Q: What does revPBE give for a neutral Si antisite on the Co site in fluorite-type CoSi2 (Fm-3m) (24-atom simulation cell, Si-rich chemical potentials) (remark: doubtful: it includes the strain energy of another functional's geometry)?
A: The formation energy is 1.57 eV.

Task: estimate the PBE+D3(BJ) result for a neutral S interstitial in ordered W0.5Mo0.5SSe (P-6m2) (24-atom simulation cell, with respect to the elemental phases).
Answer: formation energy 2.93 eV